We ran r²SCAN-L on AlGa3N2PSb [Cm, #8] (remark: doubtful: the cell and its end members may not have kept one structure) and found that its formation energy referenced to the Cmm2 phases of Ga3AlN2P2 and Ga3AlN2Sb2 is 82.50 meV per atom.